compound  space group  theory  result
BeB2N2  P63/mmc, no. 194  r²SCAN  density 3.20 g/cm³; energy above competing phases 512 meV/atom; cohesive energy 5.79 eV/atom
radium barium oxide Ra4BaO5  P63/mmc, no. 194  r²SCAN  net moment 0.00 μB per atom